DFT results

HSE06 hybrid DFT gives Nb replacing Zr paired with F in an interstitial position in baddeleyite (zirconia) (charge -2, spin 1, about C1 symmetry, nucleus: Nb with 7 O at 2.07 to 2.35 Å, part of the defect and with the most spin) (remark: transition-metal guests' couplings missed their lab check; much of the isotropic part may be the PAW potential's error; the PAW potential put a test molecule's isotropic part far off; the orbital term is left out, and may be large) a principal ⁹³Nb hyperfine value (smallest in size) of -197 MHz, a principal ⁹³Nb hyperfine value (middle in size) of -248 MHz, a principal ⁹³Nb hyperfine value (largest in size) of -257 MHz and a core-polarization part of the isotropic ⁹³Nb hyperfine coupling of -42.7 MHz. HSE06 hybrid DFT gives Nb replacing Mg in MgO (magnesium oxide) (Fm-3m) (charge +1, spin 1, about D4h symmetry, nucleus: Nb with 6 O at 2.11 to 2.18 Å, part of the defect and with the most spin) (remark: transition-metal guests' couplings missed their lab check; much of the isotropic part may be the PAW potential's error; the PAW potential put a test molecule's isotropic part far off; the orbital term is left out, and may be large) a principal ⁹³Nb hyperfine value (smallest in size) of -154 MHz, a principal ⁹³Nb hyperfine value (middle in size) of -300 MHz, a principal ⁹³Nb hyperfine value (largest in size) of -300 MHz and a core-polarization part of the isotropic ⁹³Nb hyperfine coupling of -43.5 MHz.